Computed values

amorphous In-Ga-Zn-O (In:Ga:Zn = 1:4:1), Ga atom (with a share of the trapped electrons; neighbours O at 1.91, 1.98, 2.00 and 2.13 Å; nearest metal Ga at 2.67 Å; 1.66 Å from the defect) at an O vacancy (charge 0; the missing O was bonded to 1 In and 2 Ga; nearest metals Ga at 1.3 Å, Ga at 1.7 Å, In at 2.5 Å, Ga at 3.1 Å and Ga at 3.4 Å) by LAK on r2SCAN geometries (remark: such values missed their lab check; a learned potential made the glass) => quadrupole coupling C_Q of ⁷¹Ga -9.6 MHz, field-gradient asymmetry η 0.85
a-InGaZnO4, Ga atom (bonded to 4 O; 2.93 Å from the defect) at interstitial H (charge +1; as a hydroxyl; nearest metals Zn at 2.4 Å, Zn at 2.5 Å, Zn at 2.5 Å, In at 2.7 Å and Ga at 2.9 Å) by LAK on r2SCAN geometries (remark: such values missed their lab check; a learned potential made the glass) => quadrupole coupling C_Q of ⁷¹Ga 21.1 MHz